Computed values

formula  symmetry  functional  result
Cs1 Hg2 Li3 S4  Cmme  r2SCAN+rVV10  V/N 23 A^3/atom
Nd1 Rb1 Te2  R-3m  r2SCAN  density 5.05 g cm⁻³; decomposition energy ΔEd (compound minus competing phases) -146 meV atom⁻¹